Relaxed structures from a DFT study of these cases:
- bulk tetragonal (P4mm) PbZr0.5Ti0.5O3; ordered alloy, stress-free
- bulk fcc Pd; stress-free
- a shorted capacitor of tetragonal (P4mm) PbZr0.5Ti0.5O3 (001) between Pd(001) electrodes; 17 cation planes thick, ending in (Zr,Ti)O2, ordered alloy, fcc Pd strained to fit the film, abrupt single-domain model

They can include metastable forms, forms that only their symmetry keeps from distorting, and reference structures, such as a clean host or a free molecule. Many lattices were held, and may come from another functional. Learned potentials proposed many of the starting structures, and made any amorphous part.

A periodic stack of film and electrode (52 O, 16 Pb, 20 Pd, 9 Ti and 9 Zr atoms), relaxed in r2SCAN+rVV10 with its third lattice vector free:
106
Lattice="5.6398 0 0 0 5.6398 0 -2.8199 2.8199 45.6878" pbc="T T T"
Pb 0 0 0.006
Pb 2.82 2.82 0.006
O 1.364 1.456 1.615
O 4.276 1.456 1.615
O 1.364 4.184 1.615
O 4.276 4.184 1.615
Zr 2.82 5.64 1.91
Ti 0 2.82 1.968
O 0 2.82 3.74
O 2.82 5.64 3.907
Pb 2.82 2.82 4.25
Pb 0 5.64 4.25
O 1.362 1.458 5.845
O 4.278 1.458 5.845
O 1.362 4.181 5.845
O 4.278 4.181 5.845
Zr 2.82 5.64 6.131
Ti 0 2.82 6.203
O 0 2.82 7.972
O 2.82 5.64 8.135
Pb 2.82 2.82 8.482
Pb 0 5.64 8.482
O 1.362 1.458 10.076
O 4.278 1.458 10.076
O 1.362 4.181 10.076
O 4.278 4.181 10.076
Ti 0 2.82 10.435
Zr 2.82 5.64 10.359
O 0 2.82 12.203
O 2.82 5.64 12.364
Pb 2.82 2.82 12.711
Pb 0 5.64 12.711
O 1.362 1.458 14.304
O 4.278 1.458 14.304
O 1.362 4.181 14.304
O 4.278 4.181 14.304
Zr 2.82 5.64 14.587
Ti 0 2.82 14.663
O 0 2.82 16.431
O 2.82 5.64 16.593
Pb 2.82 2.82 16.94
Pb 0 5.64 16.94
O 1.362 1.458 18.534
O 4.278 1.458 18.534
O 1.362 4.181 18.534
O 4.278 4.181 18.534
Zr 2.82 5.64 18.817
Ti 0 2.82 18.893
O 0 2.82 20.661
O 2.82 5.64 20.822
Pb 2.82 2.82 21.168
Pb 0 5.64 21.168
O -1.362 1.458 22.761
O 1.362 1.458 22.761
O -1.362 4.181 22.761
O 1.362 4.181 22.761
Zr 2.82 5.64 23.045
Ti 0 2.82 23.119
O 0 2.82 24.888
O 2.82 5.64 25.05
Pb 2.82 2.82 25.391
Pb 0 5.64 25.391
O -1.36 4.18 26.981
O 1.36 4.18 26.981
O -1.36 7.1 26.981
O 1.36 7.1 26.981
Ti 0 2.82 27.34
Zr 2.82 5.64 27.275
O 0 2.82 29.116
O 2.82 5.64 29.274
Pb 2.82 2.82 29.57
Pb 0 5.64 29.57
O -1.357 4.177 31.087
O 1.357 4.177 31.087
O -1.357 7.103 31.087
O 1.357 7.103 31.087
Ti 0 2.82 31.421
Zr 2.82 5.64 31.478
Pd -1.39 4.21 33.467
Pd 1.39 4.21 33.467
Pd -1.39 7.07 33.467
Pd 1.39 7.07 33.467
Pd 0 2.82 35.429
Pd 2.82 2.82 35.394
Pd 0 5.64 35.394
Pd 2.82 5.64 35.37
Pd -1.412 4.231 37.272
Pd 1.412 4.231 37.272
Pd -1.412 7.048 37.272
Pd 1.412 7.048 37.272
Pd 2.82 2.82 39.144
Pd 0 5.64 39.144
Pd 2.82 5.64 39.12
Pd 0 2.82 39.15
Pd -1.419 4.239 41.064
Pd 1.419 4.239 41.064
Pd -1.419 7.04 41.064
Pd 1.419 7.04 41.064
O -1.464 4.284 43.142
O 1.464 4.284 43.142
O -1.464 6.995 43.142
O 1.464 6.995 43.142
Zr 0 2.82 43.379
Ti 2.82 5.64 43.505
O 0 2.82 45.348
O 2.82 5.64 45.268
